Simulation summary

zinc-blende ZnSe, interstitial Ag (Ag$_\text{i}$) / HSE06 / Ag–Zn nearest-neighbour bond length for charge +1: 2.64 angstrom